DFT results

According to PBEsol, C3Si5 (No. 8) has an average of the 4 shortest interatomic distances from the C site of 1.863 Å. At the PBE level, SnCSi (Cm) shows an average of the 4 shortest interatomic distances from the C site of 2.128 Å. According to r2SCAN, C5Si11 (Pm) has an average of the 4 shortest interatomic distances from the C site of 1.843 Å. According to PBE, CSi2 (No. 8) has an average of the 4 shortest interatomic distances from the C site of 1.820 Å. At the PBEsol level, CSi2O6 (No. 5) shows an average of the 4 shortest interatomic distances from the C site of 1.385 Å.